- YScNb2O8 in C2, Cl substituting for O (site 4 of 4), 1 in 16: SOGGA11 net spin moment of the cell 1 μB, largest spin moment on one atom 0.586 μB
- cubic perovskite CsSrF$_3$, Sr-site Sc (Sc$_\text{Sr}$), 1 in 8: LDA (remark: doubtful: the moment doesn't fit the electron count, so bands are partly filled on this k-mesh) net spin moment of the cell 0.726 μB, largest spin moment on one atom 0.502 μB